| formula | system | functional | remark | ground-state Bader charge of Ru [e] | Bader charge on core-ionised Ru, counting the hole's positive charge [e] |
|---|---|---|---|---|---|
| bare Ru(0001) | surface Ru atom (bonded to H and 9 Ru, and to C of the adsorbate; level with the adsorbate-free surface's top heavy atom; one of 2 alike) beside intact adsorbed C2H4, coverage 0.99 per nm² | r2SCAN on r2SCAN+rVV10 geometries | - | 0.03 | -0.24 |
| bare RuAl (110) substrate | surface Ru atom (bonded to 6 Al and 4 Ru, and to N of the adsorbate; 0.2 Å above the adsorbate-free surface's top heavy atom) beside reacted Co(CO)3(NO) (split into C2CoNO3 (on Al and Ru) and CO (on Ru)), coverage 1.00 per nm² | r2SCAN on r2SCAN+rVV10 geometries | other products may be lower | -1.15 | -1.11 |